DFT-PBEsol run on hexagonal barium nickelate (BaNiO3) [P6_3mc, hexagonal], uniaxial strain ∥ [11-20]: -3% (remark: doubtful) finished: average ε∞ = 6.448, n∞ (orientational average) = 2.539
GW (G₀W₀@r2SCAN) run on CaHOI [P63mc], at 1.5 GPa finished: theoretical band gap = 5.62 eV